Formula  Symmetry  Case  Theory  Result
Si7Ge3Sn4  Imm2, #44  +1.5% uniaxial strain along [010]  DFT (r2SCAN)  volume 24.7 Å³/atom
ordered Cd0.5Zn0.5S  P3m1, #156  +2% uniaxial strain along [0001]  GW (G₀W₀@PBE)  calculated band gap 2.29 eV